Computed values

* a-Ga-Zn-O (cation ratio Ga:Zn = 5:1), Ga atom (bonded to 4 O; 3.74 Å from the defect) at interstitial H (charge +1; as a hydroxyl; nearest metals Ga at 2.4 Å, Ga at 2.5 Å, Ga at 2.9 Å, Ga at 3.1 Å and Zn at 3.3 Å): LAK on r²SCAN geometries (remark: such values missed their lab check; a learned potential made the glass; the sign means little, as η is near 1) C_Q(⁷¹Ga) -7.5 MHz